Computed values

Compound & Symmetry & System & Theory & Result \\
\hline
CdCN2 & R-3m & +1.2% shear strain between [11-20] and [1-100] & r2SCAN+D3(BJ) & lowest q = 0 optical phonon frequency ν_opt (minus sign if imaginary) 198.9 cm⁻¹; average high-frequency dielectric constant 4.152; directionally averaged long-wavelength refractive index 2.038 \\
NiV₄Zn & P4/mmm, #123 & - & DFT (PBEsol) & lowest q = 0 optical phonon frequency ν_opt (minus sign if imaginary) 82.35 cm⁻¹ \\